Calculated properties

At the PET-OMAD-S (machine-learned potential) level, AlNb2Ta (P4/mmm) shows a bulk modulus of 149 GPa.
According to PBEsol, AuKCsSb (Ama2) has a bulk modulus of 16 GPa.
According to PBEsol, Ag4Pd2Ca (I4/mmm) has a bulk modulus of 108 GPa.
At the PBEsol level, KNaMg2Ge4O10F2 (C2/m) shows a bulk modulus of 46 GPa.